First-principles data

1. dissociation of adsorbed HCOO into adsorbed HCO and O on Ir(100): r2SCAN+rVV10//rev-vdW-DF2 (remark: not checked against measurements) reaction energy (each species adsorbed separately) 0.02 eV
2. CHCCHCCO* dissociation into CHCCHC* and CO* on Rh(100): optB88-vdW//rev-vdW-DF2 (remark: not checked against measurements) reaction energy (each species adsorbed separately) -0.73 eV
3. Ta(NH)I$_3$* → Ta(HI)NI$_2$* on the N-terminated ε-TaN(10$\bar{1}$1) surface: optB88-vdW//rev-vdW-DF2 (remark: this method puts whole depositions too far uphill; a pose with a barely broken bond is lower) reaction energy (each species adsorbed separately) 0.61 eV
4. Al(N(CH$_3$)$_2$)3* + CuI* → Al(N(CH$_3$)$_2$)3I* + Cu* on η2-CuAl(001) (axis convention b < c < a), Al/Cu termination: rev-vdW-DF2 (remark: this method puts whole depositions too far uphill) reaction energy (each species adsorbed separately) 0.34 eV
5. Si(110), with one F on each top Si atom, etch step (*Si)(*SiF)SiF2 + Cl(g) → (*Si)SiClF2 + *SiF• (Cl• breaking the Si-Si chain bond; once the site has reacted with 1 F2), 1.25 nm² cell: RPBE//r2SCAN+rVV10 (remark: not checked against measurements; without the halogen atom's spin-orbit coupling) reaction energy (from the separated reactants to the product) -1.11 eV
6. the reaction Hf(CH3O)(MeCp)(CH3)* → Hf(CH3O)(MeCp)* + CH3* on Si-terminated HfSi(210) (axes b < c < a): rev-vdW-DF2 (remark: this method puts whole depositions too far uphill) reaction energy (each species adsorbed separately) 0.54 eV
7. the reaction CH2NH2* → CH2NH* + H* on Al-terminated Ni2Al3(10-11): rev-vdW-DF2 (remark: not checked against measurements) reaction energy (each species adsorbed separately) -0.34 eV
8. otherwise H-covered Ge (001)-2×1 surface with −1.5% in-plane lattice strain, reaction Cl* + H* → HCl(g) (recombinative desorption) at neighbouring atoms of two dimers in one row (Ge-Cl and Ge-H), periodic surface cell, 2.48 nm²: HSE06-D3(BJ)//r2SCAN+rVV10 with a ωB97M-V cluster correction (remark: not checked against measurements) reaction energy (to the separated products) 2.45 eV
9. (111) face of β-PbF$_2$, ligand transfer F* + HCl → Cl* + HF, which hands Cl to a top Pb atom (originally bonded to 7 F), 1.35 nm^2 surface supercell: RPBE//r2SCAN+rVV10 (remark: not checked against measurements; may include a rearrangement of the surface; other bonds change too) reaction energy (from the separated reactants to the separated products) 0.83 eV
10. reaction SiH$_2$Cl$_2$* → SiH$_2$Cl* + Cl* on Si-terminated IrSi(011) (axes b < a < c) precovered with 5.1 F per nm², cell cross-section 1.57 nm^2: rev-vdW-DF2 (remark: not checked against measurements; it may split as it lands) reaction energy (each species adsorbed separately) -0.38 eV
11. surface Al(CH$_3$)$_3$ splitting into Al(CH$_3$)$_2$ and CH$_3$, all adsorbed, on Al/Ir-terminated IrAl(110) precovered with 2.9 CH$_2$CHCH$_2$ per nm², cell cross-section 1.02 nm^2: RPBE//rev-vdW-DF2 (remark: this method puts whole depositions too far uphill; a bond is so stretched that an adsorbate may be little more than its pieces; an adsorbed state may be short-lived; it may split as it lands) reaction energy (each species adsorbed separately) -0.72 eV
12. cyclo[C(CH$_3$)(SiCl)CHCHCHCH]* dissociating to (MeCp)* + SiCl* on the silicon-terminated ZrSi$_2$(021) surface (axes c < a < b): optB88-vdW//rev-vdW-DF2 (remark: not checked against measurements) reaction energy (each species adsorbed separately) -0.79 eV